* W (Pm-3n): DFT (LDA) (remark: doubtful: it includes the strain energy of another functional's geometry) E − E_fcc -397.9 meV/atom
* cubic Pt (Im-3m, No. 229): GFN1-xTB (tight binding) E − E_fcc 10.91 meV/atom